| Compound | Symmetry | System | Method | Remark | Result |
|---|---|---|---|---|---|
| HfO3Sn | #11 | - | TPSS | - | hole effective mass mh* harmonically averaged over directions 1.098 mₑ |
| F14NbSr2Ta | #6 | +1.5% biaxial strain in the (001) plane, other dimensions held | DFT-PBEsol | without LO-TO splitting | ω_max(Γ) 639 cm^-1 |
| AsMgNaO4 | #82 | - | DFT-PBEsol | - | static dielectric constant κ 5 |
| CoFe2NiP4Pd4 | #121 | - | DFT-PBEsol | without LO-TO splitting | ω_max(Γ) 462 cm^-1 |
| CdHg2Te3 | #36 | - | DFT-PBEsol | - | E_form -0.2 eV per atom |
| BaMn2NAs | I4mm | - | DFT-r2SCAN | - | density of states within about 0.2 eV of the Fermi energy 0.527 states/eV per atom; spin polarisation in the vicinity of the Fermi level 15.14 %; highest spin magnetic moment among all atomic sites 1.807 μB |
| Cs2HgSe4Sn | #82 | - | PET-OMAD-S (machine-learned potential) | without LO-TO splitting | ω_max(Γ) 224 cm^-1 |
| HfRuSi2Ti | #119 | - | DFT-PBEsol | - | lowest zone-center optical phonon frequency (negative if imaginary) 110.5 cm^-1 |